First-principles data

Within rev-vdW-DF2, the cyclic adsorbate cyclo[CH(CH2CH3)CH2CH2CH2CH2CH2] on a Mo(111) slab (remark: this method missed its lab check on binding energies) is found to have a harmonic free energy of adsorption at 10 Pa (200 °C) of 0.46 eV, a harmonic free energy of adsorption at 10 Pa (300 °C) of 0.71 eV and a harmonic free energy of adsorption at 10 Pa (400 °C) of 0.96 eV. Within r2SCAN+rVV10//rev-vdW-DF2, RuO2 on the Al-terminated (100) surface of RuAl (remark: the same calculation in rev-vdW-DF2 missed its lab check on binding energies) is found to have a harmonic free energy of adsorption at 10 Pa (200 °C) of -5.44 eV, a harmonic free energy of adsorption at 10 Pa (300 °C) of -5.17 eV and a harmonic free energy of adsorption at 10 Pa (400 °C) of -4.90 eV. Within RPBE//rev-vdW-DF2, CH3NHCHCH2 on the (0001) surface of ruthenium (remark: the same calculation in rev-vdW-DF2 missed its lab check on binding energies) is found to have a harmonic free energy of adsorption at 10 Pa (200 °C) of 0.68 eV, a harmonic free energy of adsorption at 10 Pa (300 °C) of 0.97 eV and a harmonic free energy of adsorption at 10 Pa (400 °C) of 1.26 eV. Within rev-vdW-DF2, SiCl2/MoSi2(110) (tetragonal phase, Mo/Si-terminated) (remark: this method missed its lab check on binding energies) is found to have a harmonic free energy of adsorption at 10 Pa (200 °C) of -1.09 eV, a harmonic free energy of adsorption at 10 Pa (300 °C) of -0.84 eV and a harmonic free energy of adsorption at 10 Pa (400 °C) of -0.59 eV. Within rev-vdW-DF2, AlCl3 adsorbed on Al-terminated γ-TiAl(110) (remark: this method missed its lab check on binding energies) is found to have a harmonic free energy of adsorption at 10 Pa (200 °C) of -0.75 eV, a harmonic free energy of adsorption at 10 Pa (300 °C) of -0.50 eV and a harmonic free energy of adsorption at 10 Pa (400 °C) of -0.25 eV. IrCp(CO)2 adsorbed on Ir(111) was studied in RPBE//rev-vdW-DF2 (remark: the same calculation in rev-vdW-DF2 missed its lab check on binding energies), where its harmonic free energy of adsorption at 10 Pa (200 °C) equals 0.11 eV, its harmonic free energy of adsorption at 10 Pa (300 °C) equals 0.42 eV and its harmonic free energy of adsorption at 10 Pa (400 °C) equals 0.73 eV. WO2F2(ads) on Si-terminated WSi2(112), tetragonal phase was studied in optB88-vdW//rev-vdW-DF2 (remark: the same calculation in rev-vdW-DF2 missed its lab check on binding energies), where its harmonic free energy of adsorption at 10 Pa (200 °C) equals -1.63 eV, its harmonic free energy of adsorption at 10 Pa (300 °C) equals -1.34 eV and its harmonic free energy of adsorption at 10 Pa (400 °C) equals -1.06 eV. SiCl3F adsorbed on Si-terminated C54-TiSi2(111) was studied in rev-vdW-DF2 (remark: this method missed its lab check on binding energies), where its harmonic free energy of adsorption at 10 Pa (200 °C) equals 0.84 eV, its harmonic free energy of adsorption at 10 Pa (300 °C) equals 1.08 eV and its harmonic free energy of adsorption at 10 Pa (400 °C) equals 1.31 eV. Ni(dmap)2 adsorbed on Ni-terminated δ-Ni2Si(100) (axes b < a < c) (dmap: 1-dimethylamino-2-propoxide) was studied in rev-vdW-DF2 (remark: this method missed its lab check on binding energies), where its harmonic free energy of adsorption at 10 Pa (200 °C) equals -1.17 eV, its harmonic free energy of adsorption at 10 Pa (300 °C) equals -0.87 eV and its harmonic free energy of adsorption at 10 Pa (400 °C) equals -0.58 eV. Within optB88-vdW//rev-vdW-DF2, MoO2Cl on the Si-terminated (110) surface of Mo5Si3 (remark: the same calculation in rev-vdW-DF2 missed its lab check on binding energies) is found to have a harmonic free energy of adsorption at 10 Pa (200 °C) of -2.48 eV, a harmonic free energy of adsorption at 10 Pa (300 °C) of -2.17 eV and a harmonic free energy of adsorption at 10 Pa (400 °C) of -1.86 eV. Rh(acac)(CO)2 adsorbed on Al/Rh-terminated RhAl(110) (acac: acetylacetonate) was studied in rev-vdW-DF2 (remark: this method missed its lab check on binding energies), where its harmonic free energy of adsorption at 10 Pa (200 °C) equals -1.22 eV, its harmonic free energy of adsorption at 10 Pa (300 °C) equals -0.89 eV and its harmonic free energy of adsorption at 10 Pa (400 °C) equals -0.57 eV. Within RPBE//rev-vdW-DF2, HCHO on the Si-terminated (10-12) surface of TaSi2 (remark: the same calculation in rev-vdW-DF2 missed its lab check on binding energies; the surface itself rearranges) is found to have a harmonic free energy of adsorption at 10 Pa (200 °C) of 0.22 eV, a harmonic free energy of adsorption at 10 Pa (300 °C) of 0.49 eV and a harmonic free energy of adsorption at 10 Pa (400 °C) of 0.75 eV. Within optB88-vdW//rev-vdW-DF2, atomic chlorine adsorbed on CoAl(110) exposing both Al and Co atoms (remark: the same calculation in rev-vdW-DF2 missed its lab check on binding energies) is found to have a harmonic free energy of adsorption at 10 Pa (200 °C) of -2.74 eV, a harmonic free energy of adsorption at 10 Pa (300 °C) of -2.53 eV and a harmonic free energy of adsorption at 10 Pa (400 °C) of -2.32 eV. CH3C(CH3)O on the (110) surface of tungsten was studied in RPBE//rev-vdW-DF2 (remark: the same calculation in rev-vdW-DF2 missed its lab check on binding energies), where its harmonic free energy of adsorption at 10 Pa (200 °C) equals 0.64 eV, its harmonic free energy of adsorption at 10 Pa (300 °C) equals 0.93 eV and its harmonic free energy of adsorption at 10 Pa (400 °C) equals 1.21 eV. Within optB88-vdW//rev-vdW-DF2, HF adsorbed on Ru/Si-terminated CsCl-type RuSi(110) (remark: the same calculation in rev-vdW-DF2 missed its lab check on binding energies) is found to have a harmonic free energy of adsorption at 10 Pa (200 °C) of 0.68 eV, a harmonic free energy of adsorption at 10 Pa (300 °C) of 0.85 eV and a harmonic free energy of adsorption at 10 Pa (400 °C) of 1.03 eV. Within rev-vdW-DF2, N2H4 on the (111) surface of copper (remark: this method missed its lab check on binding energies) is found to have a harmonic free energy of adsorption at 10 Pa (200 °C) of 0.36 eV, a harmonic free energy of adsorption at 10 Pa (300 °C) of 0.58 eV and a harmonic free energy of adsorption at 10 Pa (400 °C) of 0.81 eV.